ωB97X-D3(BJ) run on VCl₄···CH₃CH(CH₃)OH reactant complex on the gas-phase protonolysis pathway to V(CH₃CH(CH₃)O)Cl₃ + HCl, total electron spin 1/2 finished: interatomic distance R(V-Cl) for the bond cleaved during the reaction = 2.18 angstrom, Mayer bond order of the reaction's scissile V–Cl bond = 1.06, interatomic distance R(H-O) for the bond cleaved during the reaction = 0.97 angstrom, Mayer bond order of the reaction's scissile H–O bond = 0.94, V–O separation for the bond created by the reaction = 2.12 angstrom, bond order (Mayer) of the V–O bond formed on going from reactants to products = 0.34
ωB97X-D3(BJ) run on gas-phase ligand-exchange TS for VOCl₃ + SiH₂Cl₂ → VH(O)Cl₂ + SiHCl₃, singlet-state reaction finished: r(V–Cl) for the bond being broken = 2.38 angstrom, MBO of the breaking V–Cl bond = 0.63, r(Si–H) for the bond being broken = 1.63 angstrom, MBO of the breaking Si–H bond = 0.44, length of the developing vanadium–hydrogen bond = 1.71 angstrom, Mayer bond order (MBO) of the V–H bond being formed = 0.47